NbPF [Cmmm] was studied in PBE (remark: doubtful: it includes the strain energy of another functional's geometry), where its formation energy from the elements equals -1.1 eV atom⁻¹.